DFT results

AlSnF5 (P2/c, No. 13) was studied in HSE06, on the structure from r²SCAN, of the electrons alone, at long wavelengths, where its birefringence at the HSE06 level equals 0.144 and its refractive index from the HSE06 hybrid functional equals 1.567.